Boltzmann equation in the hybrid HSE06, with Te's mass set to 16 predicts that Y3InTe2 [Immm] (temperature: 300, mass of: Te, mass: 16.0) (remark: without scattering by electrons; metallic, and in good metals electrons carry most of the heat; the lattice part leaves out scattering by electrons, so may be too high) has an average lattice thermal conductivity at 300 K from the Boltzmann transport equation (HSE06, mass of one element changed) of 13.18 W/(m K), a largest eigenvalue of the κ_l tensor at 300 K (Peierls–Boltzmann equation, HSE06, mass of one species rescaled) of 23.68 W/(m K), a phonon thermal conductivity κ_ph in the lowest-κ direction at 300 K, from the Boltzmann equation with the HSE06 hybrid functional and a modified mass for one element of 7.37 W/(m K), a HSE06 BTE anisotropy factor of κ_lat (max/min over directions) at T = 300 K with the mass of one atomic species changed of 3.21, an average κ_L without isotope scattering at 300 K (HSE06 BTE, one element's mass modified) of 13.23 W/(m K) and a κ_L along a at 300 K (HSE06 BTE, one element's mass changed) of 8.48 W/(m K).
linear response in PBEsol gives Y2NiGaGe5 [Amm2] an electron-phonon coupling constant λ of 0.50.
Boltzmann equation in r2SCAN+rVV10 predicts that Cd2AsI [I-42d] (temperature: 300) has a r²SCAN+rVV10 κ_l,avg at T = 300 K of 0.70 W/(m K), a minimum principal component of κ_ph(300 K) from the BTE at the r²SCAN level of 0.68 W/(m K), a lattice thermal conductivity anisotropy ratio κ_max/κ_min at 300 K (BTE, r2SCAN) of 1.02, a mean ratio of phonon line width to phonon frequency at 300 K (DFT-BTE, r2SCAN) of 6.10 % and an off-diagonal fraction κ_OD/κ_L at 300 K (BTE, r2SCAN) of 17.00 %.
r2SCAN+rVV10 gives ordered Mg0.8Cd0.2Te [P3m1] a G-modulus of 13 GPa and a tensile modulus of 35 GPa.
r²SCAN predicts that MgMnPd6 [I4mm] has a B_0 of 151 GPa.
r²SCAN predicts that Cu2ZnSiSe4 [Pmn21] has an electron-phonon coupling strength calculated with r2SCAN at a hole concentration of 0.1 per atom of 0.22, a r2SCAN ω_ln for hole doping of 0.1 per atom of 11.5 meV, a r2SCAN superconducting transition temperature from anisotropic theory with 0.1 holes per atom of 0.0 K and a r2SCAN T_c for p-type doping of 0.1 holes per atom of 0.0 K.
r²SCAN predicts that CaGe(BO3)2 [R-3] has a maximum over directions of the r2SCAN lattice thermal conductivity (LTC) at 300 K of 15.45 W/(m K).
Boltzmann equation in r2SCAN+U predicts that Li5VSi2O8 [C2] has a κ_C/(κ_P + κ_C) at T = 300 K (r2SCAN+U phonon BTE) of 9.13 % and a mean phonon Γ/ω at 300 K (r2SCAN+U BTE) of 2.59 %.
HSE predicts that AgCuZnGeTe4 [I-4] has a theoretical smallest direct band-gap energy E_g,dir of 0.35 eV and a theoretical electronic band gap E_g with SOC included of 0.10 eV.
When Ga2O3 (β, C2/m) is measured, the thermal conductivity is 21 W/(m K). r²SCAN gives gallia [Pbcn] a lattice thermal conductivity along the a axis at 300 K from the Boltzmann transport equation with r2SCAN of 9.44 W/(m K), a κ_L along b at 300 K (r2SCAN, phonon BTE) of 10.11 W/(m K), a lattice thermal conductivity along [001] at 300 K obtained by solving the BTE with r2SCAN force constants of 8.93 W/(m K), a cutoff MFP giving half of the total lattice thermal conductivity at 300 K by the BTE with the r2SCAN meta-GGA of 36.6 nm, an average LTC at 300 K excluding isotope scattering, from r2SCAN Boltzmann transport calculations of 9.57 W/(m K) and a 4ph scattering rate Γ_4ph normalised by the total rate for heat-carrying modes at 300 K (BTE with r2SCAN force constants) of 4.0 %.
r²SCAN gives a (100)-oriented Zn2HfO4 surface [C2/m] an IP of 6.3 eV.
HSEsol predicts that magnesium metaborate [C2/c] has a theoretical smallest direct band-gap energy E_g,dir of 9.10 eV, a density ρ of 3.40 g/cm³ and a formation energy ΔE_cp relative to the most competing phases of 16 meV/atom.
r2SCAN+U+rVV10 gives CsTlMnCl4 [P21/m] an atomic volume of 31 Å^3/atom.
r²SCAN predicts that Mg3GeN3 [R-3] has a total magnetic moment per atom of 0.0 μ_B/atom.
r2SCAN+rVV10 predicts that TaNi6In [P63/mmc] has an E_f of -0.2 eV/atom.
r²SCAN gives Fe8Co2Ga [C2/m] a largest site-resolved magnetic moment of 2.85 μB and an energy of the lowest non-ferromagnetic order relative to the ferromagnetic state of 87 meV per magnetic atom.